rhombohedral Hg6SSe5 (R3, No. 146) / Stillinger-Weber (force field) / bulk modulus B: 54 GPa